Calculated properties

Sc(acac)2 adsorbed on Al/Sc-terminated Al3Sc(111), acac: acetylacetonate by rev-vdW-DF2 -> minimum adsorbate–surface Sc–Al distance 2.77 Å, shortest Sc(adsorbate)–Sc(surface) bond length 3.67 Å, minimum adsorbate–surface C–Sc distance 2.44 Å, minimum adsorbate–surface C–Al distance 2.30 Å, minimum adsorbate–surface O–Al distance 1.88 Å, minimum adsorbate–surface O–Sc distance 2.36 Å